DFT results

| Crystal | Space group | Case | Method | Remark | e²Qq/h (¹⁴N) [MHz] |
|---|---|---|---|---|---|
| wurtzite AlN | P6₃mc | substitutional hafnium impurity at the aluminum site neighboring a substitutional magnesium impurity at the aluminum site, charge -1, spin 1/2, about Cs symmetry, nucleus: N with 4 Al at 1.87 to 1.90 Å, 3.55 Å from the atom with the most spin | r²SCAN on HSE06 geometries | the sign means little, as η is near 1 | 0.11 |